First-principles data

BaMgS₂O₈ (space group P3̄m1) by MS-B86bl (remark: doubtful) => hole mass (harmonic mean over directions) 2.374 m_e
NbIrSi (space group F4̄3m) by r2SCAN+SOC (remark: doubtful) => hole mass (harmonic mean over directions) 0.438 m_e
GaGe₂P (space group I4̄2d) by r²SCAN => hole mass (harmonic mean over directions) 0.118 m_e
CsClF6 (space group R-3m) by LDA (remark: doubtful) => hole mass (harmonic mean over directions) 4.898 m_e
K₂LiP (space group R3m) by LDA => hole mass (harmonic mean over directions) 0.494 m_e
Ba₃Sr₂N₂S₂ (space group Cm) by r²SCAN (remark: doubtful) => hole mass (harmonic mean over directions) 2.721 m_e
Ag₄Zn₂Si₂Se₇S (space group P1) by r²SCAN (remark: doubtful) => hole mass (harmonic mean over directions) 0.672 m_e
HfZr₂S₃Se₃ (space group P3m1) by PBEsol+SOC => hole mass (harmonic mean over directions) 0.261 m_e
CsRb2Au3Bi2 (space group R-3m) by PBEsol => hole mass (harmonic mean over directions) 0.356 m_e, shear modulus (Hill average) 9.02 GPa, Young's modulus (Hill average) 23.30 GPa, elastic constant C11 28.05 GPa, elastic constant C12 11.66 GPa
Na₂LiSb (space group F4̄3m) by r²SCAN => hole mass (harmonic mean over directions) 0.303 m_e
CsK4Cl5 (space group Immm) by r²SCAN (remark: doubtful) => hole mass (harmonic mean over directions) 1.362 m_e
CsRbSe (space group P4/nmm) by r²SCAN => hole mass (harmonic mean over directions) 1.527 m_e
ZrGeO₄ (space group I4₁/amd) by PBEsol => hole mass (harmonic mean over directions) 2.344 m_e, shear modulus (Hill average) 84.41 GPa, Young's modulus (Hill average) 222.7 GPa, elastic constant C11 354.7 GPa, elastic constant C12 79.62 GPa
Na₂ZnO₂ (space group I4/mmm) by PBEsol (remark: doubtful) => hole mass (harmonic mean over directions) 1.924 m_e
LiAlS₂ (space group P4̄m2) by PBEsol (remark: doubtful) => hole mass (harmonic mean over directions) 1.159 m_e
KTlZn₂F₆ (space group Fm3̄m) by optB88-vdW (remark: doubtful) => hole mass (harmonic mean over directions) 1.488 m_e
KNaLiVS₄ (space group I4̄) by r²SCAN => hole mass (harmonic mean over directions) 1.224 m_e
In₃BP₄ (space group Pmm2) by PBEsol => hole mass (harmonic mean over directions) 0.142 m_e, shear modulus (Hill average) 39.29 GPa, Young's modulus (Hill average) 100.8 GPa, Poisson's ratio (Hill average) 0.283, longitudinal speed of sound in a polycrystal 5.265 km/s
Bi₃AsS₂Se₄ (space group Cm) by BEEF-vdW (remark: doubtful) => hole mass (harmonic mean over directions) 0.778 m_e
Ga₇N₃As₄ (space group R3) by r²SCAN (remark: doubtful) => hole mass (harmonic mean over directions) 0.925 m_e
Mg₂CdHg₄S₇ (space group R3m) by mTASK => hole mass (harmonic mean over directions) 0.395 m_e
Cd₄ZnSe₂Te₃ (space group Imm2) by r²SCAN => hole mass (harmonic mean over directions) 0.243 m_e
LuAlCl₆ (space group C2) by r2SCAN+D3(BJ)-ATM+SOC (remark: doubtful) => hole mass (harmonic mean over directions) 1.833 m_e
BaSrH₃Br (space group C2/m) by r²SCAN => hole mass (harmonic mean over directions) 0.397 m_e, highest zone-centre vibration of the computed cell 1016 cm⁻¹, energy of mixing from Ba2H3Br and Sr2H3Br in the P-3m1 structure 7.373 meV/atom